{"formula": "InGaZnO4 in the amorphous phase", "case": "O atom (bonded to 3 In and 1 Zn at 2.06 to 2.41 Å), undefected host, quenched structure no. 1", "xc": "r2SCAN", "remark": "such values missed their lab check; a learned potential made the glass; the sign means little, as η is near 1", "¹⁷O quadrupolar coupling constant C_Q [MHz]": -2.09, "quadrupolar asymmetry parameter ηQ": 0.98}